| crystal | space group | theory | result |
|---|---|---|---|
| Fe(OH)Br | C2/m | r2SCAN+U+rVV10 | theoretical min. direct gap 3.39 eV |
| ScNbN2 | R3m | r2SCAN | V/N 11.0 A^3/atom |
| Ca2NiIrO6 | C2/m | r2SCAN | V/N 11.3 A^3/atom |
| Rb2SnF6 | P-3m1 | r2SCAN0 | heat of formation -3.05 eV per atom |
| Co2MnGe | Fm-3m | r2SCAN | ρ 8.87 g/cm³; signed distance to the hull of all other phases (positive above) -44 meV/atom; cohesion energy 4.41 eV per atom; DOS(E_F) 0.31 per eV per atom |
| Ta12Os4PdSe2 | I4/mmm | r2SCAN+rVV10 | theoretical band gap E_g 0.00 eV |
| double perovskite Ba2LuNbO6 | - | r2SCAN | heat of formation -3.41 eV per atom |
| LiBaAgS2 | P4/nmm | HSE06 | heat of formation -1.38 eV per atom |